According to r2SCAN meta-GGA, hexagonal N3 Sn1 Zr4 (P6_3/mmc) (remark: metallic, and in good metals electrons carry most of the heat) has a Pugh's ductility index (B/G) of 1.75, a speed of longitudinal sound waves of 6.69 km/s, a S-wave velocity V_S of 3.81 km/s, a Debye velocity of 4.23 km/s, a Θ_D of 515 K and a minimum phonon thermal conductivity of 1.3 W m⁻¹ K⁻¹.